First-principles data

TaNbW₂ (space group P2/m); GGA-PBE (remark: doubtful: it includes the strain energy of another functional's geometry); E_form -0.03 eV atom⁻¹
PdPtGeSi (space group Pm); MACE-MPA-0 (machine-learned potential); E_form -0.54 eV atom⁻¹
WMoS₄ (space group P-6m2); rSCAN (remark: doubtful: it includes the strain energy of another functional's geometry); E_form -0.98 eV atom⁻¹
Si₃C₂Ge (space group P6₃mc); r²SCAN+D3(BJ) (remark: doubtful: it includes the strain energy of another functional's geometry); E_form 0.19 eV atom⁻¹
AsTaCl₈ (space group P2); PBE+D3(BJ); E_form -1.18 eV atom⁻¹
Ca₂CdMn₂O₇ (space group Cmcm); PBE+U; E_form -2.27 eV atom⁻¹
Y₃LiAg₂Mg₃ (space group Amm2); r²SCAN; E_form -0.07 eV atom⁻¹
MgZnO₂ (space group P3m1), ordering with P3m1 symmetry, 25% of pairs unlike; r²SCAN (remark: doubtful: it includes the strain energy of another functional's geometry); E_form -2.29 eV atom⁻¹
rock-salt HfC (space group Fm-3m); GGA-PBEsol; E_form -1.00 eV atom⁻¹; vs lab value: formation enthalpy -52.3 kcal/mol (298 K)
Mo₃SnS₆Se₂ (space group P3m1); LDA (remark: doubtful: it includes the strain energy of another functional's geometry); E_form -0.71 eV atom⁻¹
CrNb2CN2 (space group Imm2); r²SCAN (remark: doubtful: it includes the strain energy of another functional's geometry); E_form -0.83 eV atom⁻¹
LaNbO₄ (space group P-4m2); GGA-PBEsol; E_form -2.88 eV atom⁻¹